First-principles data

alpha-Al2O3 (R-3c), interstitial Ag, in the lowest form on its migration path
functional: DFT-r2SCAN
remark: a rival form or path lies close; not checked against measurements
relaxation volume in charge state +1 with the Fermi level at the valence band maximum: 22.7 Å^3
V<sub>rel</sub> (q = +1, E<sub>F</sub> = CBM): 30.7 Å^3

amorphous ternary oxide containing indium and gallium in a mole ratio of 2 to 1, In atom (with a share of the trapped electrons; neighbours O at 2.19, 2.25, 2.27, 2.31 and 2.34 Å; nearest metal In at 2.97 Å; 4.12 Å from the defect) at interstitial H (charge -1; as a hydroxyl; nearest metals In at 2.4 Å, In at 2.6 Å, In at 2.7 Å, In at 2.8 Å and Ga at 3.1 Å)
functional: HSE06 on r2SCAN geometries
remark: such values missed their lab check, which had only other elements; a learned potential made the glass; metals trap two of the electrons, and in HSE06 such forms are almost never as stable as charge +1; the sign means little, as η is near 1
¹¹⁵In quadrupolar coupling constant C_Q: 164 MHz
η<sub>Q</sub>: 0.84

gaseous CClBr3, name: tribromochloromethane
functional: binary-encounter-Bethe (BEB) theory on Hartree-Fock orbitals with an ωB97M-V threshold
remark: not checked against measurements
⟨σ<sub>ion</sub> v⟩ for Maxwellian electrons at kT_e = 2 eV: 3.6e-16 m³/s
⟨σ<sub>ion</sub> v⟩ for Maxwellian electrons at kT_e = 3 eV: 3.3e-15 m³/s
⟨σ<sub>ion</sub> v⟩ for Maxwellian electrons at kT_e = 5 eV: 2.3e-14 m³/s
⟨σ<sub>ion</sub> v⟩ for Maxwellian electrons at kT_e = 10 eV: 1.2e-13 m³/s

a-InGaZnO<sub>4</sub> model prepared by cooling at 270 K/ps, O atom (bonded to 3 In; to 3 In and 1 Zn without the defect; 3.86 Å from the defect) at interstitial H (charge -1; as a hydroxyl; nearest metals Zn at 2.2 Å, Zn at 2.3 Å, In at 2.5 Å, In at 2.6 Å and In at 2.7 Å)
functional: DFT-r2SCAN
remark: not checked against measurements; a learned potential made the glass; metals trap two of the electrons, and in HSE06 such forms are almost never as stable as charge +1; includes a lasting rearrangement of the glass; without the cell's charged background, about 0.2 eV higher per unit of positive charge; with the core hole its sign may differ
initial-state ΔBE(O 1s) vs. the O mean in the defect-free film: -0.32 eV
initial-state O 1s core-level shift (CLS) from the same atom's binding energy in the pristine structure: -0.54 eV

gas-phase dissociation 1,4-C6H4(NH2)2 → C6H6N (SMILES Nc1cc[c]cc1) + NH2, parent molecule: 1,4-diaminobenzene
functional: ωB97M-V//ωB97X-D3(BJ)
remark: not checked against measurements
0 K bond dissociation energy: 4.46 eV

W(110) (clean surface), reaction Ru(tmm)(CO)3 → C7H5O3Ru* + H* (by C-H scission; Ru(tmm)(CO)3 = tricarbonyl(trimethylenemethane)ruthenium) at a full inhibitor layer of butanal (bound by butanal → C4H7O* + ½ H2; 4.0 per nm²), less one molecule per cell,, 1.48 nm² surface unit cell, gas-phase pressure of 10 Pa
functional: transition-state theory on optB88-vdW//r2SCAN+rVV10
remark: not checked against measurements; from a constrained structure, not a true saddle; the inhibitors move aside, over an unknown barrier; the top may be a constrained point on the way into the layer; with estimated vibrations
log10 of the surface reaction rate constant relative to the adsorbed state, k in s⁻¹, T = 250 °C: -0.8

hole-induced peroxide defect (self-trapped holes, net charge +2) in amorphous In-Ga-Zn oxide of atomic ratio In:Ga:Zn = 5:1:6, on atoms within a few Å of an O site at the top of the valence band, originally bonded to Zn at 1.89 Å, Zn at 1.93 Å, Zn at 1.95 Å, Zn at 2.04 Å, Fermi level at the conduction band minimum, against the perfect film
functional: DFT-HSE06
remark: a learned potential made the glass; not checked against measurements, and a related check on crystals missed; one site in one model
energy of formation for charge state +2: 2.87 eV

pristine TiN (100) facet, N atom (in C9H24HfN3; bonded to 2 C and Hf) of the adsorbed product of the step Hf(NEtMe)4 → Hf(NEtMe)3* + NEtMe*, adsorbed at an areal density of 0.86/nm²
functional: RPBE ΔSCF on r2SCAN+rVV10 geometries
remark: not checked against measurements; the product may have lower forms; the hole is probably overscreened in this small cell
core-level N 1s binding-energy shift (relative to N bonded to 2 C and Hf in gaseous Hf(NEtMe)4, after adding the adsorbate-free surface's work function): -1.04 eV

amorphous In2O3, mean spectrum of 8 random O atoms, defect-free, quenched sample 3, 1 eV broadening, energy scale calibrated to ZnO's measured peak
functional: LAK with a full core hole on r2SCAN geometries
remark: not checked against measurements; a learned potential made the glass
maximum cross-section σ<sub>max</sub> of the 1st of 2 O K-edge absorption peaks: 0.97 Mb
O K-edge XAS peak cross-section (peak 2 of 2): 0.64 Mb

amorphous ternary oxide containing indium and zinc in a mole ratio of 1 to 5, Zn atom (bonded to 4 O; 3.90 Å from the defect) at an O vacancy holding two H (charge 0; as two H on metals; the missing O was bonded to 1 In and 3 Zn; nearest metals Zn at 2.0 Å, Zn at 2.1 Å, In at 2.4 Å, Zn at 2.6 Å and Zn at 2.6 Å)
functional: DFT-r2SCAN
remark: such values missed their lab check; a learned potential made the glass
QCC C_Q for Zn-67: 18.7 MHz
η<sub>Q</sub>: 0.83

a free-standing (110) film of 8 cation layers cut from polar orthorhombic (Pca21) HfO2, polar axis c, with 3 NH3 taken up on each face per 36 Å² cell
functional: PBEsol on r2SCAN+rVV10 geometries
remark: not checked against measurements; some molecules are loosely bound and turn easily; sensitive to the arrangement of H
absolute difference in E<sub>vac</sub> between the top and bottom surfaces: 0.01 eV

RuSi (Pm-3m), B at a vacancy trap on the Si sublattice, B coordinated by 4 Ru and 1 Si
functional: DFT-r2SCAN
ħω_min of the three B normal modes (frozen host): 47 meV
second-lowest of the three local vibrational mode energies of B (host atoms fixed): 69 meV
highest vibrational mode energy ħω of B (host atoms fixed): 69 meV

iodine adatom on γ-phase TiAl(110) with Al as the outermost layer
functional: detailed balance with unit sticking on rev-vdW-DF2
remark: this method missed its lab check on binding energies
desorption rate constant at 200 °C, log10(k/s⁻¹): -13.3
desorption rate constant at 300 °C, log10(k/s⁻¹): -8.6
desorption rate constant at 400 °C, log10(k/s⁻¹): -5.3

single gas-phase pair of neutral Sr and Cd atoms, pair energy minus the sum of the isolated-atom energies, lowest state found
functional: scalar-relativistic LDA
remark: not checked against measurements
interaction energy ΔE<sub>int</sub> at 2.2 Å: 3.361 eV
interaction energy ΔE<sub>int</sub> at 2.4 Å: 1.929 eV
interaction energy ΔE<sub>int</sub> at 2.6 Å: 0.943 eV
interaction energy ΔE<sub>int</sub> at 2.8 Å: 0.362 eV
interaction energy ΔE<sub>int</sub> at 3 Å: 0.032 eV
interaction energy ΔE<sub>int</sub> at 3.25 Å: -0.170 eV

rhombohedral AlF<sub>3</sub>, As atom occupying an Al lattice site, at the chemical-potential limit giving the lowest formation energy, Δμ(As) = 0 eV, Δμ(Al) = -6.41 eV (elemental references)
functional: r2SCAN with HSE06 band edges
remark: an unsure finite-size correction; not checked against measurements
E<sub>form</sub> at the VBM (q = +2): -5.32 eV
E<sub>form</sub> at the VBM (q = -2): 19.72 eV
E<sub>form</sub> at the VBM (q = -3): 29.70 eV
E<sub>form</sub> at the VBM (q = -4): 40.63 eV

gaseous RuCl2(CO)3⁺, doublet, cation of: tricarbonyldichlororuthenium
functional: ωB97X-D3(BJ)
largest carbon–ruthenium–chlorine bond angle: 97 °
θ(Cl–Ru–Cl): 166 °

β-Si<sub>3</sub>N<sub>4</sub> (P6<sub>3</sub>/m), Ag atom occupying a Si lattice site, total magnetization (μB): 2 for q = -1, 1 for q = -2
functional: DFT-r2SCAN
remark: from an extrapolated curve; such barriers missed their lab check, and real ones can be far lower
classical hole capture barrier at charge -2 from the configuration coordinate diagram: 0.57 eV

gaseous Al(CH3CH(CH2)CH3)2F, 10 Pa in 100 Pa N<sub>2</sub>
functional: unimolecular rate theory on r2SCAN-D4//PBE0-D3(BJ)
remark: the same calculation in ωB97M-V missed its lab check on main-group rates
common logarithm of the total one-step unimolecular decomposition rate constant, in s⁻¹, at 100 °C: -1.1
common logarithm of the total one-step unimolecular decomposition rate constant, in s⁻¹, at 200 °C: 1.8
common logarithm of the total one-step unimolecular decomposition rate constant, in s⁻¹, at 300 °C: 3.8
common logarithm of the total one-step unimolecular decomposition rate constant, in s⁻¹, at 400 °C: 5.2
temperature needed for one-step unimolecular decomposition at a total rate of 0.01 s⁻¹: 80 °C

gaseous [GaMe]2
functional: PBE0-D3(BJ)
permanent electric dipole moment: 1.02 D
highest occupied molecular orbital (HOMO) energy: -5.56 eV
calculated HOMO-LUMO separation: 3.42 eV
E<sub>ZPVE</sub>: 181.8 kJ/mol
standard molar entropy at 298 K: 380 J/(mol K)
harmonic frequency of the strongest IR band: 579 cm-1

Al<sub>3</sub>Sc (Pm-3m), Cl at a vacancy trap on the Al sublattice, Cl coordinated by 8 Al and 4 Sc, vacancy formation energy included, Cl referenced to Cl<sub>2</sub> gas and removed Al to elemental Al
functional: r2SCAN+rVV10 on rescaled r2SCAN geometries
remark: not checked against measurements
heat of solution without zero-point correction: 1.31 eV
energy of dissolution (r2SCAN ZPVE included): 1.31 eV

H/Ge(100)-(2×1) at 1 ML coverage (one H on each dimerized Ge), band of the rock of CH3 bonded to C (mixed with the rock of CH3 bonded to N; the highest in wavenumber of 4 such; 3 modes per cell) at the reacting site after the step Ge-H* + Hf(NEtMe)4 → Ge-Hf(NEtMe)3* + HNEtMe, 1.3 nm² surface cell
functional: r2SCAN+rVV10
remark: the product may have lower forms
minimum harmonic wavenumber among the band's modes: 1073 cm-1
harmonic vibrational frequency of the band's highest mode: 1089 cm-1

B11 ZrAg (P4/nmm), r2SCAN structure
functional: LAK
⟨v<sub>F</sub>⟩: 5.46 ×10⁵ m/s

formation of [Hf(C<sub>2</sub>O<sub>4</sub>)(H<sub>2</sub>O)<sub>6</sub>]²⁺ from [Hf(OH)<sub>2</sub>(H<sub>2</sub>O)<sub>6</sub>]²⁺ and C<sub>2</sub>H<sub>2</sub>O<sub>4</sub> with release of 2 H<sub>2</sub>O in aqueous solution, ligand, in any protonation state: oxalate
functional: LC-ωPBE-D3(BJ)/SMD//B3LYP-D4 with no outer waters
remark: not checked against measurements, and ωB97M-V/SMD's mean absolute error on binding constants is 8.1 log units
log10 equilibrium constant (25 °C): 13.1

cluster of 5 Mo atoms on a single layer of 1T-PtSe<sub>2</sub>
functional: r2SCAN+rVV10
remark: this method missed its lab check; reactions weren't searched for, so a lower one may exist
energy difference E(surface bonds broken) − E(lowest intact form): -8.34 eV